{"compound": "non-crystalline Ga2O3", "system": "Ga atom (neighbours O at 1.93, 1.94, 1.98, 2.03 and 2.12 Å; nearest metal Ga at 2.99 Å; 4.5 Å from the defect) at an O vacancy (charge +1; the missing O was bonded to 3 Ga; nearest metals Ga at 1.7 Å, Ga at 1.9 Å, Ga at 2.1 Å, Ga at 3.0 Å and Ga at 3.5 Å)", "method": "r2SCAN", "remark": "not checked against measurements; a learned potential made the glass; this method's Ga and In couplings were 30 to 70% too small in two measured radicals; the isotropic part lacks core polarization; this form is never the stable one in HSE06", "a_iso for ⁶⁹Ga [MHz]": 95.0, "principal ⁶⁹Ga hyperfine coupling constant of smallest magnitude [MHz]": 91.0, "⁶⁹Ga hyperfine principal value (intermediate in magnitude) [MHz]": 91.0, "largest-magnitude principal component of the gallium-69 hyperfine interaction [MHz]": 103}
{"compound": "non-crystalline InGaZnO4", "system": "Ga atom (neighbours O at 1.82, 1.84 and 1.90 Å; nearest metal In at 3.11 Å; 1.85 Å from the defect) with the most spin in its sphere at an O vacancy (charge +1; the missing O was bonded to 2 In and 1 Ga; nearest metals Ga at 1.9 Å, In at 2.1 Å, In at 3.0 Å, Ga at 3.7 Å and Ga at 3.7 Å)", "method": "r2SCAN", "remark": "not checked against measurements; a learned potential made the glass; it may ionize in a larger cell; this method's Ga and In couplings were 30 to 70% too small in two measured radicals; the isotropic part lacks core polarization; this form is never the stable one in HSE06", "a_iso for ⁶⁹Ga [MHz]": 2019, "principal ⁶⁹Ga hyperfine coupling constant of smallest magnitude [MHz]": 1961, "⁶⁹Ga hyperfine principal value (intermediate in magnitude) [MHz]": 1962, "largest-magnitude principal component of the gallium-69 hyperfine interaction [MHz]": 2134}
{"compound": "amorphous ternary oxide containing gallium and zinc in a mole ratio of 5 to 1", "system": "Ga atom (neighbours O at 1.91, 1.95, 2.03 and 2.16 Å; nearest metal Ga at 2.86 Å; 2.02 Å from the defect) with the most spin in its sphere at an O vacancy (charge +1; the missing O was bonded to 2 Ga and 2 Zn; nearest metals Ga at 2.0 Å, Ga at 2.1 Å, Zn at 2.5 Å, Zn at 2.7 Å and Ga at 3.1 Å)", "method": "LAK on r2SCAN geometries", "remark": "not checked against measurements; a learned potential made the glass; the isotropic part lacks core polarization; this form is never the stable one in HSE06", "a_iso for ⁶⁹Ga [MHz]": 4201, "principal ⁶⁹Ga hyperfine coupling constant of smallest magnitude [MHz]": 4144, "⁶⁹Ga hyperfine principal value (intermediate in magnitude) [MHz]": 4153, "largest-magnitude principal component of the gallium-69 hyperfine interaction [MHz]": 4305}